Computed values

r2SCAN+D3(BJ) run on CaCuBN (P4/nmm), point defect Va_{B}⁰, 32-atom simulation cell, with respect to the elemental phases finished: E_f = 2.72 eV
r²SCAN run on V₃Ni₅ (Pbam), neutral vanadium on the nickel site (site 3 of 3), 32-atom cell, Ni-rich growth conditions finished: E_f = 1.14 eV
AM05 run on YSc₃Al₂N₆ (P2/m), point defect Va_{Al}⁰, 24-atom simulation cell, with respect to the elemental phases (remark: doubtful: it includes the strain energy of another functional's geometry) finished: E_f = 6.64 eV
HSE run on YSc₅AlN₇ (Cm), point defect Va_{Sc}⁰ (site 4 of 5), 42-atom simulation cell, with respect to the elemental phases (remark: doubtful: it includes the strain energy of another functional's geometry) finished: E_f = 11.37 eV
SevenNet-l3i5 (machine-learned potential) run on Ga₃AlN₃As (Cm), point defect N_{As}⁰, 32-atom simulation cell, with respect to the elemental phases finished: E_f = -1.91 eV
DFT-LDA run on Ga2AlN3 (C2221), neutral Ga vacancy (site 1 of 2), 48-atom cell, from the pure elements (remark: doubtful: it includes the strain energy of another functional's geometry) finished: E_f = 7.83 eV
PET-OMat-S (machine-learned potential) run on Ti₁₁Sb₅ (C2), point defect Nᵢ⁰, 32-atom cell, Sb-rich growth conditions finished: E_f = -1.85 eV
PET-OMat-S (machine-learned potential) run on Tl₃FeCl₅ (Fmmm), point defect Va_{Tl}⁰ (14-fold site), 36-atom simulation cell, with respect to the elemental phases finished: E_f = 0.63 eV
r2SCAN+SOC run on TaNb₄Mo₅ (P4/mmm), point defect Ta_{Mo}⁰ (site 3 of 3), 40-atom simulation cell, with respect to the elemental phases finished: E_f = 0.27 eV
N12 run on Cs₂NiCl₅ (I4mm), point defect Va_{Cl}⁰ (site 2 of 2), 32-atom simulation cell, with respect to the elemental phases (remark: doubtful: it includes the strain energy of another functional's geometry) finished: E_f = 0.63 eV
r²SCAN run on HfZnGa₂ (P4/mmm), point defect Va_{Ga}⁰, 32-atom simulation cell, with respect to the elemental phases finished: E_f = 1.03 eV
rVV10 run on SnBiSe (P3m1), point defect Bᵢ⁰, 24-atom simulation cell, with respect to the elemental phases finished: E_f = 2.69 eV
MACE-MPA-0 (machine-learned potential) run on Ti₃TaAl₈ (Amm2), point defect Va_{Ti}⁰ (site 1 of 3), 36-atom simulation cell, with respect to the elemental phases finished: E_f = 1.96 eV
HSE run on BaCaAu₂Sb₂ (P-3m1), point defect Va_{Ca}⁰, 24-atom simulation cell, with respect to the elemental phases (remark: doubtful: it includes the strain energy of another functional's geometry) finished: E_f = 3.43 eV
GGA-PBEsol run on Zr₂PtNiGe₄ (Pm), point defect Ni_{Ge}⁰ (next to 3 Ge, 2 Ni, 1 Pt and 3 Zr), 32-atom simulation cell, with respect to the elemental phases finished: E_f = 0.73 eV
GGA-PBEsol run on ThAsS (P4/nmm), point defect Va_{S}⁰, 24-atom simulation cell, with respect to the elemental phases finished: E_f = 4.57 eV
DFT-LDA run on Mg₂In₃GaO₈ (R-3m), point defect Mg_{In}⁰, 56-atom simulation cell, with respect to the elemental phases (remark: doubtful: it includes the strain energy of another functional's geometry) finished: E_f = -0.15 eV
r²SCAN run on Ta₆PtSn (Pm-3), point defect Va_{Pt}⁰, 32-atom simulation cell, with respect to the elemental phases finished: E_f = 5.40 eV
HSE run on Mg14YSc (P4/mmm), neutral O interstitial, 64-atom cell, from the pure elements (remark: doubtful: it includes the strain energy of another functional's geometry) finished: E_f = -4.40 eV
DFT-LDA run on CdZn₃S₃Se (Cm), point defect Oᵢ⁰, 32-atom simulation cell, with respect to the elemental phases (remark: doubtful: it includes the strain energy of another functional's geometry) finished: E_f = -0.45 eV
PET-OMat-S (machine-learned potential) run on La₂Ru₃CoGa₄ (P-4m2), point defect Va_{Ru}⁰ (site 1 of 3), 30-atom simulation cell, with respect to the elemental phases finished: E_f = 0.17 eV
mBEEF run on MgHfPtPd (F-43m), point defect Hf_{Pt}⁰, 32-atom simulation cell, with respect to the elemental phases (remark: doubtful: it includes the strain energy of another functional's geometry) finished: E_f = 3.72 eV
r²SCAN run on V2W (Fd-3m), neutral W vacancy, 24-atom cell, W-rich finished: E_f = 5.97 eV
HSE run on ScHfPt6 (P4/mmm), neutral Hf-on-Sc antisite, 32-atom cell, from the pure elements (remark: doubtful: it includes the strain energy of another functional's geometry) finished: E_f = -0.25 eV